According to LAK on r²SCAN geometries, a Ga atom (bonded to 4 O; 3.20 Å from the defect) at an O vacancy holding one H (charge +1; as H on metal; the missing O was bonded to 1 In and 2 Ga; nearest metals Ga at 1.8 Å, Ga at 1.9 Å, In at 2.4 Å, Ga at 3.2 Å and Ga at 3.5 Å) in amorphous multicomponent oxide with In, Ga and Zn cations in a mole ratio of 1:4:1 (remark: such values missed their lab check; a learned potential made the glass) has a quadrupole coupling C_Q of ⁷¹Ga of -13.8 MHz.
At the HISS + transition-state theory with r²SCAN prefactors level, H interstitial defect in a low-density amorphous InGaZnO4 network (4.75 g cm⁻³) (remark: a learned potential made the glass; the activation energy is too high, to judge by measurements) shows a standard deviation over samples of the activation energy of the defect's diffusivity (charge +1, 100 to 400 °C) of 0.29 eV.
At the RPBE//r²SCAN+rVV10 level, GaN(0001) with three F for every four top Ga atoms, after adsorption of 5.7 HF per nm² (1.05 nm² slab cell) (remark: a rebuilt layer, which a real surface needn't reach; the polar slab has an unscreened field) shows a shift of the vacuum level from the unmodified surface (against the potential deep in the slab) of -0.53 eV.
According to r²SCAN+rVV10, polar α-In2Se3-type monolayer Ga2Se3 carrying a GaSe-type InTe monolayer on top (√3×√3 on 2×2 cells, rotated by 30°, the polar layer strained to fit, the polar layer's dipole towards GaSe-type InTe, which lies on its fourfold side) (remark: not checked against measurements) has a valence band offset (GaSe-type InTe's edge minus the polar layer's) of -0.666 eV, a valence band edge of GaSe-type InTe relative to the vacuum below the polar layer of -6.910 eV, a conduction band offset (GaSe-type InTe's edge minus the polar layer's) of -0.173 eV and a conduction band edge of GaSe-type InTe relative to the vacuum below the polar layer of -5.045 eV.
At the HSE06 on r²SCAN geometries level, 4H-SiC (P63mc) with Be on 2.78% of the C sites (1.3×10²¹ cm⁻³) (periodic array of neutral dopants, site beside 4 Si (quasi-cubic), at the undoped r2SCAN lattice, site symmetry 3m, no spin-orbit coupling) (remark: not checked against measurements; another form is close in energy, and other methods may prefer it; the valence band edge is ill-defined) shows a calculated mean energy of the minority-spin Be p level in the gap (above the valence band edge) of 1.39 eV, a calculated bottom of the minority-spin Be p level in the gap (above the valence band edge) of 1.35 eV, a calculated top of the minority-spin Be p level in the gap (above the valence band edge) of 1.41 eV, a filling of the minority-spin Be p level in the gap of 25 % and a share on Be of the minority-spin Be p level in the gap of 28 %.
At the PBEsol ΔSCF on r²SCAN+rVV10 geometries level, a surface Co atom (bonded to 9 Co, and to F of the adsorbate; level with the adsorbate-free surface's top heavy atom; one of 7 alike) beside the adsorbed product of the step WF6 → WF5* + F* on clean Co(0001) surface (θ = 1.19 nm⁻²) (remark: its lab check passed, but had no case like this; the product may have lower forms; about the mean of a spin-split line) shows a core-level Co 2p3/2 binding-energy shift (relative to the substrate's own line) of -0.20 eV.
At the PW6B95-D3(BJ)//ωB97X-D3(BJ) level, an intermediate of the gas-phase reaction Mo(N(CH3)2)4 + cyclo[NHSiH2NHSiH2] → Mo(NHSiH2NHSiH2N(CH3)2)(N(CH3)2)3 (singlet, with both the old and the new bonds; second reactant: a molecular model of a silazane ring of two Si; surface modeled: silicon nitride) (remark: not checked against measurements; a structure keeps a stray imaginary mode) shows an enthalpy at 298 K relative to the separated reactants of -45.7 kJ/mol.
According to ωB97M-V/C-PCM//B3LYP-D4, the wet-etch step in which aqueous HCl breaks the In-O bond of In(OH)2(H2O)-OZn(OH)(H2O)2 (cluster model of an IGZO- or ITO-type oxide of In, Ga, Zn or Sn) (pathway via initial coordination of the entering group to the metal, an alternative to the lowest one located, 3 additional explicit waters, preassembled etchant at 1 mol/L) (remark: this method missed its lab check; the metal has fewer neighbors than in many solids, so may react far more easily than its film; the metal may hold too few waters; ωB97M-V's barriers on metals are below measured ones; forms with a further bridge, which can be much lower, were left out) has a Gibbs energy barrier at 25 °C (largest rise from the reactants or any minimum reached first) of 45.5 kJ/mol.
At the HISS + one-dimensional multiphonon theory with HSE06 coupling level, the vacancy-Ga pair (Va_N–Ga_Al) in wurtzite aluminum nitride in P6_3mc (total spin moment of 0 μB in the +1 charge state and 1 μB in the 0 charge state) (remark: from an extrapolated curve; other routes probably dominate; such values missed their lab check badly, and real capture can be far faster) shows a direct multiphonon capture cross-section at 300 K (electron capture at charge +1) of 1.3e-17 cm².
According to RPBE, S grain-boundary diffusion in fcc Rh along the Σ5 (310)[001] symmetric tilt boundary (remark: the same calculation in r2SCAN missed its lab check) has an activation energy including any defect formation (along [001]) of 1.14 eV, an activation energy including any defect formation (along [1-30]) of 1.12 eV, an activation energy in the easiest direction minus the bulk's of -0.95 eV and an activation energy in the easiest direction minus the bulk's, plus the segregation energy of -2.60 eV.
At the PBEsol (partly with r²SCAN force constants) + T-matrix level, a Mg interstitial in cubic carbon in Fd-3m (defect charge of -2) (remark: not checked against measurements; from a small supercell, whose images affect the defect strongly) shows a lowest resonant phonon-scattering frequency (sharp or broad, from the scattering phase shifts) of 7.8 THz.
According to HSE06-D3(BJ)//r²SCAN+rVV10 with a ωB97M-V cluster correction, the reaction O-H* + SiMe4 → O-SiMe3* + CH4 (first ligand exchange) on a-SiO2 (4.1 OH/nm²) (A_cell = 1.45 nm²) (remark: r2SCAN+rVV10 missed its lab check on barriers; one patch of a glass that a learned potential made; the reference surface relaxed to a lower form) has an activation barrier (largest rise from a minimum to a saddle) of 1.67 eV, a transition-state energy (relative to the separated reactants) of 0.98 eV, a reverse barrier (largest rise from a minimum to a saddle) of 2.81 eV and an overall barrier (largest rise from any state to a later one, desorption included) of 1.67 eV.
At the HISS level, a Ga vacancy near the interface of pseudomorphic In0.5Ga0.5As on InP(001) (8.1 Å into the In0.5Ga0.5As from interface 1, at a site bonded to 4 As) (remark: one site in one model; the defect moves or rebonds away from this site; not converged with the cell's size; the same calculation in HSE06 missed its lab check) shows a transition level above valence band of In0.5Ga0.5As (+1/-3) of 0.71 eV.
According to DFT (r2SCAN), Be replacing C in 4H-silicon carbide (4H polytype, charge -1, C1 but nearly C3v symmetry, atom: the defect's Be, with 4 Si as neighbours) has a single-atom (Einstein) wavenumber (stiffest axis, with all other atoms held) of 816 cm-1, a single-atom (Einstein) wavenumber (middle axis, with all other atoms held) of 774 cm-1 and a single-atom (Einstein) wavenumber (softest axis, with all other atoms held) of 664 cm-1.
At the DFT (PBEsol) level, a supported W cluster (3 atoms) on clean TiO2(110) in the rutile structure (lowest total energy among the structures sampled, no cluster-surface reaction) (remark: the same calculation in r2SCAN+rVV10 missed its lab check; rests on an intact structure that is metastable against reacting with the surface; depends on the slab's thickness) shows a binding energy per atom against isolated adatoms (positive if bound) of 1.34 eV, an energy to detach one atom as an isolated adatom of 2.10 eV, an energy per atom relative to the bulk metal of 3.17 eV and a binding energy per atom against free atoms (positive if bound) of 5.98 eV.
At the PBEsol with spin-orbit coupling level, ML TaOI2 (structure type: NbOI2) (optimized after seeding polar displacements) (remark: not checked against measurements; it has no polar well) shows a valence band maximum relative to the vacuum above (at X) of -4.952 eV and a conduction band minimum relative to the vacuum above (at Γ) of -4.092 eV.
According to r²SCAN ΔSCF on r²SCAN+rVV10 geometries, an F atom (bonded to C, and to Ti of the surface; one of 2 alike) of intact adsorbed CH2F2 on pristine TiN (100) facet (θ = 0.86 nm⁻²) (remark: not checked against measurements; the hole is probably overscreened in this small cell) has a core-level F 1s binding-energy shift (relative to F bonded to C in gaseous CH2F2, after adding the adsorbate-free surface's work function) of -1.95 eV and a final-state (screening) part of the F 1s shift (relative to F bonded to C in gaseous CH2F2, after adding the adsorbate-free surface's work function) of -3.05 eV.
At the DFT (r2SCAN) level, Pt on Ga's site in GaAl7N8 in Cm (an ordered alloy) shows a Bader charge of the Pt atom (defect charge +3) of 1.18 e, a Bader charge of the Pt atom (defect charge +2) of 1.02 e, a Bader charge of the Pt atom (defect charge +1) of 0.84 e, a Bader charge of the Pt atom (defect charge 0) of 0.63 e, a Bader charge of the Pt atom (defect charge -1) of 0.31 e and a Bader charge of the Pt atom (defect charge -2) of -0.14 e.
At the RPBE//rev-vdW-DF2 level, Ir(acac)3 adsorbed on Ir(111) precovered with 11.2 Al per nm² (1.61 nm² cell, acac: acetylacetonate) (remark: the same calculation in rev-vdW-DF2 missed its lab check on clean surfaces; the surface itself rearranges; the layer rearranges into a higher form than its reference, and a lower one may exist; the search may have missed a lower arrangement of the layer) shows an adsorption energy (negative if bound) of 0.47 eV.
According to DFT (r2SCAN), an O atom (bonded to 1 Ga and 2 Zn; to 1 Ga and 3 Zn without the defect; 3.87 Å from the defect) at interstitial H (charge -1; as a hydroxyl; nearest metals Zn at 2.3 Å, Zn at 2.5 Å, Zn at 2.8 Å, Zn at 3.0 Å and Zn at 3.4 Å) in a-Ga-Zn-O (cation ratio Ga:Zn = 1:5) (remark: such values missed their lab check; a learned potential made the glass; metals trap two of the electrons, and in HSE06 such forms are almost never as stable as charge +1; includes a lasting rearrangement of the glass) has a quadrupole coupling C_Q of ¹⁷O of 4.90 MHz and a field-gradient asymmetry η of 0.66.
At the r²SCAN+rVV10 level, the reaction N-H* + B(NMe2)3 → N-B(NMe2)2* + HNMe2 (first ligand exchange) on (0001) surface of β-Si3N4 covered with NH2 (6.0 nm⁻²) and NH (6.0 nm⁻²) (A_cell = 1.50 nm²) (remark: charges from the smooth valence density) shows a Bader charge of the reacting H atom at the transition state of 0.48 e and a Bader charge of the reacting B atom at the transition state of 2.24 e.
At the HISS level, the Sn-C pair (Sn_Hf–C_O) in m-hafnia (4-coordinate O site, mean O–Hf bond length 2.20 Å, spin-only moments 2 μB (charge 0) and 1 μB (charge -1), charge 0 in a higher-lying local minimum) (remark: one charge is never the lowest (negative U); such values missed their lab check) shows an emission width at 0 K (electron capture at charge 0) of 0.51 eV.
At the DFT (PBEsol) level, the band of the skeletal bend at C bonded to three C and Ru (the higher in wavenumber of 2 such; one mode per cell) at the reacting site after the step Ru(dmbd)(CO)3 → Ru(dmbd)(CO)2* + CO (dmbd = 2,3-dimethylbutadiene) on hydroxyl-terminated α-Al2O3(0001) (15.3 μ-OH/nm²) (1.4 nm² per periodic cell) (remark: such values missed their lab check in r2SCAN+rVV10; the product may have lower forms) shows a harmonic wavenumber of 604 cm-1.
At the DFT (r2SCAN) level, an In atom (bonded to 6 O; 3.89 Å from the defect) at an O vacancy (charge 0; the missing O was bonded to 2 In, 1 Ga and 1 Zn; nearest metals Zn at 1.7 Å, Ga at 1.7 Å, In at 2.4 Å, In at 2.4 Å and Ga at 3.3 Å) in amorphous multicomponent oxide with In, Ga and Zn cations in a mole ratio of 4:1:1 (remark: not checked against measurements; a learned potential made the glass; with the core hole its sign may differ) shows an initial-state In 1s binding-energy shift (relative to its element's mean in the defect-free film) of -0.18 eV and an initial-state In 1s binding-energy shift (relative to the same atom without the defect) of -0.02 eV.
At the RPBE//rev-vdW-DF2 level, the reaction Ru(cod)(CO)3* → Ru(cod)(CO)2* + CO* on Ru(0001) precovered with 10.1 H per nm² (1.59 nm² cell, cod: 1,5-cyclooctadiene) (remark: a bond is so stretched that an adsorbate may be little more than its pieces; a ligand is bound by another atom than usual; the search may have missed a lower arrangement of the layer; the top lies below the separated reactants or products) shows an activation barrier from the adsorbed reactant of -0.01 eV.
At the DFT (r2SCAN) level, an O vacancy with added NH near the interface of amorphous SiO2 on amorphous InGaZnO4 (3.3 Å into the amorphous InGaZnO4 from interface 1) (remark: one site in one model; a metastable level in HSE06; the glass itself may hold the carrier; the passivant doesn't stay bonded at the defect; includes a wider rearrangement of the stack; an unsure charge correction; its depth differs with its charge; the same calculation in HSE06 missed its lab check) shows a transition level above valence band of amorphous InGaZnO4 (+6/+5) of 0.28 eV, a transition level above valence band of amorphous InGaZnO4 (+5/+4) of 0.26 eV and a transition level above valence band of amorphous InGaZnO4 (+4/+3) of 0.96 eV.
According to ωB97M-V/SMD//B3LYP-D4, the Ge–Ge bond-breaking reaction of N(CH3)4⁺/OH⁻ with Ge(OH)3-GeH3, a cluster model for germanium, in water (3 additional explicit water molecules, 1 M preassociated etchant, associative pathway) (remark: this method missed its lab check) has an electronic energy of the reactant complex relative to the separated reactants of -71.5 kJ/mol, an electronic energy of the first transition state relative to the separated reactants (Ge-O forms) of -43.6 kJ/mol, an electronic energy of the first intermediate relative to the separated reactants (adduct) of -70.1 kJ/mol, an electronic energy of the second transition state relative to the separated reactants (Ge-Ge breaks) of -18.8 kJ/mol, an electronic energy of the second intermediate relative to the separated reactants (with the bond broken and a new group on the center) of -20.6 kJ/mol and an electronic energy of the third transition state relative to the separated reactants (H transfer) of 10.9 kJ/mol.
At the DFT (r2SCAN) level, an O atom (bonded to 1 In and 3 Zn; 3.54 Å from the defect) at an O vacancy (charge +2; the missing O was bonded to 4 Zn; nearest metals Zn at 2.0 Å, Zn at 2.1 Å, Zn at 2.3 Å, Zn at 2.5 Å and Zn at 3.5 Å) in amorphous In-Zn oxide (In:Zn = 1:2) (remark: such values missed their lab check; a learned potential made the glass; includes a lasting rearrangement of the glass) shows a quadrupole coupling C_Q of ¹⁷O of -1.65 MHz and a field-gradient asymmetry η of 0.74.
According to hybrid DFT (HSE06), Ni on Hf's site in HfSiO4 in I41/amd (in its lowest form at each charge) (remark: the supercell may bias an open shell's anisotropy; not checked against measurements) has a change in formation energy at a hydrostatic volume change of -1.5% (charge 0) of 31 meV, a change in formation energy at a hydrostatic volume change of +1.5% (charge 0) of -70 meV, a change in formation energy at -2% biaxial strain in the (001) plane (charge 0) of -230 meV, a change in formation energy at +2% biaxial strain in the (001) plane (charge 0) of -7 meV, a change in formation energy at -1% strain under uniaxial stress along [100] in the most favourable orientation (charge 0) of -76 meV and a change in formation energy at +1% strain under uniaxial stress along [100] in the most favourable orientation (charge 0) of -18 meV.
At the LDA on PBEsol geometries level, randomly placed Ru atoms on Al sites in RuAl in Pm-3m (2.8 per 100 lattice sites, or 6% of the Al sites, begun with parallel moments) shows a mean size of an atom's magnetic moment of 0.03 μB and a largest size of an atom's magnetic moment of 1.14 μB.
According to ωB97M-V//ωB97X-D3(BJ), the gas-phase OA reaction Ir(C2H4)(acac) + CH3OH ⟶ IrH(C2H4)(CH3O)(acac) (acac: acetylacetonate) (remark: this method missed its lab check on activation energies) has an activation enthalpy at 298 K (from separated reactants, singlet path) of -48.2 kJ/mol.
At the hybrid DFT (HSE06) level, the Na-N pair (Na_Mg–N_O) in B1 magnesia (+3 charge state, S = 1/2, symmetry close to C1) shows a net spin on all the Mg atoms of 0.03 electrons, a net spin on all the N atoms of 0.56 electrons, a net spin on all the Na atoms of 0.00 electrons and a net spin on all the O atoms of 0.41 electrons.